Computed values

amorphous phase of InGaZnO₄ (270 K/ps quench), In atom (bonded to 4 O; 3.61 Å from the defect) at an O vacancy holding one H (charge +1; as H on metal; the missing O was bonded to 2 In and 2 Zn; nearest metals Zn at 2.0 Å, Zn at 2.0 Å, In at 2.1 Å, Zn at 3.2 Å and Ga at 3.3 Å) by DFT (r2SCAN) (remark: such values missed their lab check, which had only other elements; a learned potential made the glass; includes a lasting rearrangement of the glass) => ¹¹⁵In quadrupolar coupling constant C_Q 152 MHz, EFG tensor asymmetry 0.57